When Br substituting for Te in Mo2Se3Te (space group P-3m1) (1 in 6) is calculated with PBE+D3(BJ) (remark: doubtful), the net magnetic moment of the simulation cell (spin only) is 0.249 μ_B and the maximum atom-resolved spin moment is 0.058 μ_B.
When Ga_Pt (next to 3 S and 3 Se) in a sheet of ordered PtSTe0.25Se0.75 (x_Ga = 8.33%) is calculated with DFT-PBEsol (remark: doubtful), the net magnetic moment of the simulation cell (spin only) is 0.498 μ_B and the maximum atom-resolved spin moment is 0.044 μ_B.
We ran DFT-PBEsol on Ga_Zn in Cs3ZnBr5 (space group I4/mcm) (substitution level 1/4) and found that its net magnetic moment of the simulation cell (spin only) is 1.001 μ_B and its maximum atom-resolved spin moment is 0.316 μ_B.
We ran DFT-PBEsol on V_Nb^0 in ordered LiTa0.5Nb0.5O3 (space group R3) (periodic cell with 40 atoms) and found that its net magnetic moment of the simulation cell (spin only) is 4.999 μ_B and its maximum atom-resolved spin moment is 0.823 μ_B.
When Zn_Ga in ordered In0.5Ga0.5Se (space group P-3m1) ((0001)-oriented, in-plane biaxial strain of -1.2%, 1 of 8 sites doped) is calculated with LDA+U (remark: doubtful), the net magnetic moment of the simulation cell (spin only) is 0.001 μ_B and the maximum atom-resolved spin moment is 0.000 μ_B.
We ran DFT-PBEsol on Ga substituting for Zn (site 2 of 2) in 4H-ZnS (space group P63mc) (under +1.6% of biaxial strain in the (0001) plane, 1 in 16) (remark: doubtful: the moment doesn't fit the electron count, so bands are partly filled on this k-mesh) and found that its net magnetic moment of the simulation cell (spin only) is 0.669 μ_B and its maximum atom-resolved spin moment is 0.188 μ_B.
We ran SCAN on Ge substituting for N in Si2N2O (space group Cmc21) (1 in 16) and found that its net magnetic moment of the simulation cell (spin only) is 1 μ_B and its maximum atom-resolved spin moment is 0.359 μ_B.
When Ru_Rh in O3-NaRhO2 ((0001)-oriented, in-plane biaxial strain of +0.75%, 1 of 7 sites doped) is calculated with DFT-PBEsol, the net magnetic moment of the simulation cell (spin only) is 0.999 μ_B and the maximum atom-resolved spin moment is 0.632 μ_B.